Calculated properties

europium(II) sulfate (Cmcm, no. 63) by r2SCAN+rVV10, under hydrostatic pressure => bulk modulus under hydrostatic pressure 62 GPa
MgCoNi (Imma, no. 74) by r2SCAN, under hydrostatic pressure => bulk modulus under hydrostatic pressure 127 GPa
potassium carbide (Pnma, no. 62) by r2SCAN, under hydrostatic pressure => bulk modulus under hydrostatic pressure 20 GPa